Simulation summary

| Compound | System | Theory | Remark | ⁶⁷Zn NMR quadrupolar coupling parameter C_Q [MHz] | Electric field gradient asymmetry parameter |
|---|---|---|---|---|---|
| InGaZnO4 in the amorphous state | Zn atom (neighbours O at 1.91, 1.96 and 2.02 Å; H at 1.76 Å; nearest metal Ga at 2.93 Å; 1.76 Å from the defect) at an O vacancy holding one H (charge +1; as H on metal; the missing O was bonded to 2 In, 1 Ga and 1 Zn; nearest metals In at 2.0 Å, Zn at 2.1 Å, Ga at 2.2 Å, In at 2.8 Å and Zn at 3.2 Å) | DFT (r2SCAN) | such values missed their lab check; a learned potential made the glass | -21.2 | 0.77 |